According to r²SCAN, an extra Ge atom in organosilicate glass (SiCOH) with two methyl groups to three Si (charge +1, mean over cells' lowest sites) (remark: this method missed its lab check; the glass is a bond-switching model) has a minimum interatomic distance to Ge of 2.15 Å.